Hf2Zn2C in R-3m; r2SCAN; formation energy -0.43 eV/atom
V5Te8 in P-3m1, No. 164; r2SCAN+rVV10; plasma frequency 1.46 eV; rms Fermi velocity 1.65 ×10⁵ m/s; resistivity times mean free path 54.6 ×10⁻¹⁶ Ω m²; lowest plasma frequency 1.34 eV; highest plasma frequency 1.51 eV; resistivity times mean free path along best axis 47.7 ×10⁻¹⁶ Ω m²